Calculations on tetragonal Ta2TiWCo8 in P-4m2 (at 2 GPa) with r2SCAN yield a reflectivity at 589 nm of 59.37 %, a RI at 589 nm of 3.261, a 589 nm extinction coefficient of 3.734, a RI at 193 nm of 1.259 and a 193 nm extinction coefficient of 2.360.